Formula	Symmetry	Theory	Result
NaBa$_2$PuO$_6$	P2$_1$/c	DFT-r2SCAN	exothermicity of the CO$_2$ uptake reaction 1.52 eV per molecule; CO$_2$ mass uptake (step 1) 10.4 %
Tl$_3$Ti$_2$F$_{11}$	I4/mmm	DFT-r2SCAN	formation energy per atom -3.09 eV atom⁻¹